| crystal | case | functional | remark | result |
|---|---|---|---|---|
| α-cristobalite SiO2(101) surface with 4.9 single silanol groups per nm² | band of the antisymmetric C-H stretch of CH2 bonded to C and O (3 modes per cell) at the reacting site after the step O-H* + Hf(OEt)4 → O-Hf(OEt)3* + EtOH, slab model with a cell area of 1.6 nm² | r2SCAN+rVV10 | such values missed their lab check in r2SCAN+rVV10; the product may have lower forms | lower end of the band's harmonic frequency range 3012 cm^-1; position of the band's highest-lying mode in the harmonic approximation 3024 cm^-1; harmonic vibrational wavenumber for light polarised along the surface normal 3023 cm^-1; band position (harmonic, electric vector parallel to the surface) 3018 cm^-1 |
| Ru(0001) (clean) | band of the symmetric C-H stretch of CH3 bonded to C (2 modes per cell) at the reacting site after the step SiH3(NiPr2) → SiH3* + NiPr2*, slab model with a cell area of 1.0 nm² | r2SCAN+rVV10 | such values missed their lab check in r2SCAN+rVV10; the product may have lower forms | lower end of the band's harmonic frequency range 3023 cm^-1; position of the band's highest-lying mode in the harmonic approximation 3028 cm^-1 |
| Al(111) (clean) | band of the antisymmetric C-H stretch of CH3 bonded to Si (4 modes per cell) at the reacting site after the step SiMe3* → SiMe2* + Me* (earlier: SiMe3(NMe2) dissociates at its bond to NMe2), slab model with a cell area of 1.1 nm² | r2SCAN+rVV10 | such values missed their lab check in r2SCAN+rVV10; the product may have lower forms | lower end of the band's harmonic frequency range 3065 cm^-1; position of the band's highest-lying mode in the harmonic approximation 3098 cm^-1 |
| OH-terminated monoclinic HfO2(001) (7.6 bridging OH nm⁻²) | band of the bend of OH bonded to two Hf (the highest in wavenumber of 4 such; 2 modes per cell) at the reacting site after the step O-H* + O-HfCl3* → (O)2HfCl2* + HCl (earlier: HfCl4 binds at O-H and loses Cl as HCl; one surface proton had also moved), slab model with a cell area of 1.1 nm² | r2SCAN+rVV10 | such values missed their lab check in r2SCAN+rVV10; the product may have lower forms | lower end of the band's harmonic frequency range 1147 cm^-1; position of the band's highest-lying mode in the harmonic approximation 1167 cm^-1 |
| (0001) face of 4H-SiC with each surface silicon capped by a single hydrogen atom | band of the rock of CH3 bonded to N (mixed with the antisymmetric N-C stretch of CH3 bonded to N; the 2nd highest in wavenumber of 3 such; 4 modes per cell) at the reacting site after the step Si-H* + Hf(NMe2)4 → Si-Hf(NMe2)3* + HNMe2, slab model with a cell area of 1.0 nm² | r2SCAN+rVV10 | the product may have lower forms | lower end of the band's harmonic frequency range 1139 cm^-1; position of the band's highest-lying mode in the harmonic approximation 1153 cm^-1 |